compound; space group; case; functional; remark; result
Lu₃GeSe₂; Immm; (105) surface plane; r2SCAN+rVV10; -; γ_surf 1.0 J/m^2
PbY₂S; I4₁/amd; -; r2SCAN; -; net spin moment 0.0 μB/atom
Fe₄Y₃HoGe₈O₂₈; P1; magnesium interstitial (Mgᵢ); r2SCAN+U; with one Fe atom pushed out of its site, with the framework broken; Mg binding energy (one added atom) 2.33 eV
Ga₁₆Sr₈S₃₁; P1; -; HSE06; -; "computed E_g (direct) 2.80 eV; computed band-gap energy (incl. SOC) 2.80 eV"
VBiCa₂O₆; Cmc2₁; -; HSE06; without LO-TO splitting; top zone-centre optical mode 888 cm⁻¹
SnCdCu₂Te₂S₂; Fmm2; -; r2SCAN; -; net spin moment 0.0 μB/atom
Sr2CuSn6; Amm2; -; r2SCAN; -; "ρ_calc 6.18 g/cm^3; formation energy ΔE_cp relative to the most competing phases 38 meV atom⁻¹; cohesive energy (E_coh) 3.38 eV/atom; density of states at the Fermi energy 0.36 per eV per atom"
PbCo₁₅C₁₆O₄₈; R3̄; -; r2SCAN+U; -; volume 10 Å^3/atom
Bi₂Ag₂Sr; P4/nmm; (111) surface plane; r2SCAN+rVV10; -; γ_surf 0.7 J/m^2
WIn₆O₁₂; R3̄; neutral oxygen vacancy (V_O), O-rich; r2SCAN; -; E_form 4.0 eV
Mg₃Te₂Se; Cc; -; the study of doping limits (r2SCAN+rVV10, against HSE06's band edges); -; "E_CBM − E_pin for n-type doping -0.29 eV; E_pin(p-type) − E_VBM 0.33 eV; min(n-type doping limit below CBM, p-type doping limit above VBM) -0.29 eV"
Al₁₆GaAs₁₅S₄₈; Cm; -; HSE06; -; computed energy band gap 2.0 eV